Computed values

Crystal, Space group, System, Theory, Result
monoclinic HfTaNbSi6, P2, -, WC, electronic density of states near the Fermi level (within about 0.2 eV) 0.224 states/eV per atom
tetragonal CaCuGeH, P4/nmm, -, HSE, electronic density of states near the Fermi level (within about 0.2 eV) 0.282 states/eV per atom
tetragonal TaTi2AlB, P4/mmm, -, r²SCAN+SOC, electronic density of states near the Fermi level (within about 0.2 eV) 0.544 states/eV per atom
tetragonal Y3ZnAl2, P4/mmm, -, GGA-PBEsol, electronic density of states near the Fermi level (within about 0.2 eV) 0.533 states/eV per atom; polycrystalline shear modulus in the Voigt-Reuss-Hill approximation 40.83 GPa; VRH Young's modulus 102.1 GPa; single-crystal elastic constant C11 97.71 GPa; single-crystal elastic constant C12 49.31 GPa; single-crystal elastic constant C13 57.20 GPa
tetragonal Ru3ZnGa2, P4/mmm, -, LDA, electronic density of states near the Fermi level (within about 0.2 eV) 1.080 states/eV per atom
tetragonal AuPd2Sn, I-4m2, -, LDA, electronic density of states near the Fermi level (within about 0.2 eV) 0.393 states/eV per atom; average electron speed at the Fermi level 7.510 10⁵ m/s
orthorhombic Ta2NbWCu2, Cmmm, -, optPBE-vdW, electronic density of states near the Fermi level (within about 0.2 eV) 0.629 states/eV per atom
trigonal Ta2W7, P-3m1, -, LAK, electronic density of states near the Fermi level (within about 0.2 eV) 0.313 states/eV per atom
cubic La3AlO, Pm-3m, under +1.12% shear between [110] and [001], LDA+SOC, electronic density of states near the Fermi level (within about 0.2 eV) 0.642 states/eV per atom
tetragonal TiRh2Ge2, I4/mmm, "+3% biaxial strain parallel to (001), zero out-of-plane strain", HSE, electronic density of states near the Fermi level (within about 0.2 eV) 0.452 states/eV per atom; strain energy 31.81 meV atom⁻¹; mean in-plane stress (negative in compression) 9.775 GPa
TiAuZnAl, F-43m, -, HSE03+SOC, electronic density of states near the Fermi level (within about 0.2 eV) 0.505 states/eV per atom; average electron speed at the Fermi level 3.729 10⁵ m/s
tetragonal Zr2CuZn, P4/mmm, -, r²SCAN, electronic density of states near the Fermi level (within about 0.2 eV) 0.966 states/eV per atom; average electron speed at the Fermi level 2.514 10⁵ m/s
Ta5Mo, Cmmm, -, HSE, electronic density of states near the Fermi level (within about 0.2 eV) 0.810 states/eV per atom
Ta2GaC MAX phase, P63/mmc, -, HSE, electronic density of states near the Fermi level (within about 0.2 eV) 0.297 states/eV per atom
tetragonal LaAgAlSi2, I4mm, -, HSE, electronic density of states near the Fermi level (within about 0.2 eV) 0.212 states/eV per atom
cubic Ti2RuRh, Fm-3m, -, HSEsol, electronic density of states near the Fermi level (within about 0.2 eV) 0.630 states/eV per atom; average electron speed at the Fermi level 5.041 10⁵ m/s